At the PBEsol ΔSCF on r²SCAN+rVV10 geometries level, a surface Mo atom (bonded to 10 Mo, and to O and Ti of the adsorbate; 0.1 Å above the adsorbate-free surface's top heavy atom; one of 2 alike) beside intact adsorbed Ti(OMe)4 on clean Mo(110) (coverage 0.89 per nm²) (remark: its lab check passed, but had no case like this) shows a core-level Mo 3d5/2 binding energy (from the Fermi level, calibrated to one measured line) of 227.80 eV and a core-level Mo 3d5/2 binding-energy shift (relative to the substrate's own line) of -0.10 eV.